DFT results

a-InGaZnO4 (low density, 5.53 g/cc), O atom (bonded to 1 Ga and 2 Zn; 3.09 Å from the defect) at interstitial H (charge -1; as H on metal; nearest metals Ga at 1.7 Å, Zn at 1.8 Å, Zn at 2.1 Å, Zn at 3.3 Å and Ga at 3.7 Å) | HSE06 on r²SCAN geometries (remark: such values missed their lab check; a learned potential made the glass; usually not the lowest form at this charge; includes a lasting rearrangement of the glass) | ¹⁷O quadrupole coupling C_Q (eQV_zz/h): 4.95 MHz